Calculated properties

Task: estimate the PBEsol, with HSE06's band energies result for diaspore-type GaO(OH) (carriers: electrons).
Answer: electron mobility from full matrix elements, along the best axis 240 cm²/(V s), weighted electron mobility, the mobility times the density-of-states mass to the power 3/2 40 cm²/(V s), momentum relaxation time of electrons 41 fs, size of the Seebeck coefficient with 10¹⁸ electrons per cm³, by that model 290 μV/K, acoustic phonons' share of the electrons' resistance, to the nearest 5% 15 % and electrons' density-of-states mass on HSE06's bands 0.32 mₑ

Q: What does PBEsol, with HSE06's band energies give for CdAl₃As₃Se in R3m, #160 (carriers: electrons)?
A: The electron mobility from full matrix elements, along the best axis is 790 cm²/(V s), the electron mobility in the basal plane, where the crystal is tetragonal, trigonal or hexagonal is 790 cm²/(V s), the electron mobility along c, where the crystal is tetragonal, trigonal or hexagonal is 520 cm²/(V s), the weighted electron mobility, the mobility times the density-of-states mass to the power 3/2 is 85 cm²/(V s), the momentum relaxation time of electrons is 100 fs and the size of the Seebeck coefficient with 10¹⁸ electrons per cm³, by that model is 270 μV/K.

Task: estimate the PBEsol, with HSE06's band energies result for BeAl2C2 in R3m (carriers: electrons).
Answer: electron mobility from full matrix elements, along the best axis 1000 cm²/(V s), electron mobility in the basal plane, where the crystal is tetragonal, trigonal or hexagonal 820 cm²/(V s), electron mobility along c, where the crystal is tetragonal, trigonal or hexagonal 1000 cm²/(V s), weighted electron mobility, the mobility times the density-of-states mass to the power 3/2 450 cm²/(V s), momentum relaxation time of electrons 140 fs and size of the Seebeck coefficient with 10¹⁸ electrons per cm³, by that model 390 μV/K

Q: What does PBEsol, with HSE06's band energies give for AgScO₂ in P6₃/mmc, #194 (carriers: electrons)?
A: The electron mobility from full matrix elements, along the best axis is 150 cm²/(V s), the electron mobility in the basal plane, where the crystal is tetragonal, trigonal or hexagonal is 51 cm²/(V s), the electron mobility along c is 150 cm²/(V s), the weighted electron mobility, the mobility times the density-of-states mass to the power 3/2 is 58 cm²/(V s), the momentum relaxation time of electrons is 30 fs and the size of the Seebeck coefficient with 10¹⁸ electrons per cm³, by that model is 400 μV/K.

Task: estimate the PBEsol, with HSE06's band energies result for HgBeSe₂ in I4̄2d, #122 (carriers: electrons).
Answer: electron mobility from full matrix elements, along the best axis 470 cm²/(V s), electron mobility in the basal plane, where the crystal is tetragonal, trigonal or hexagonal 470 cm²/(V s), electron mobility along c, where the crystal is tetragonal, trigonal or hexagonal 320 cm²/(V s), weighted electron mobility, the mobility times the density-of-states mass to the power 3/2 27 cm²/(V s), momentum relaxation time of electrons 41 fs and size of the Seebeck coefficient with 10¹⁸ electrons per cm³, by that model 250 μV/K

Task: estimate the PBEsol, with HSE06's band energies result for Ba₂AuBi in Fm3̄m, #225 (carriers: electrons).
Answer: electron mobility from full matrix elements, along the best axis 580 cm²/(V s), weighted electron mobility, the mobility times the density-of-states mass to the power 3/2 440 cm²/(V s), momentum relaxation time of electrons 50 fs, size of the Seebeck coefficient with 10¹⁸ electrons per cm³, by that model 460 μV/K, acoustic phonons' share of the electrons' resistance, to the nearest 5% 5 % and electrons' density-of-states mass on HSE06's bands 0.83 mₑ

Task: estimate the PBEsol, with HSE06's band energies result for AlGeSe₃ in R3̄, #148 (carriers: electrons).
Answer: electron mobility from full matrix elements, along the best axis 980 cm²/(V s), electron mobility in the basal plane 980 cm²/(V s), electron mobility along c, where the crystal is tetragonal, trigonal or hexagonal 480 cm²/(V s), weighted electron mobility, the mobility times the density-of-states mass to the power 3/2 63 cm²/(V s), momentum relaxation time of electrons 79 fs and size of the Seebeck coefficient with 10¹⁸ electrons per cm³, by that model 240 μV/K

Task: estimate the PBEsol, with HSE06's band energies result for MgZnGeO₄ in Imma, #74 (carriers: electrons).
Answer: electron mobility from full matrix elements, along the best axis 230 cm²/(V s), weighted electron mobility, the mobility times the density-of-states mass to the power 3/2 36 cm²/(V s), momentum relaxation time of electrons 38 fs, size of the Seebeck coefficient with 10¹⁸ electrons per cm³, by that model 290 μV/K, acoustic phonons' share of the electrons' resistance, to the nearest 5% 0.00 % and electrons' density-of-states mass on HSE06's bands 0.30 mₑ

Task: estimate the PBEsol, with HSE06's band energies result for WMoS₄ in Pmma, #51 (carriers: electrons) (remark: not converged).
Answer: electron mobility from full matrix elements, along the best axis 46 cm²/(V s)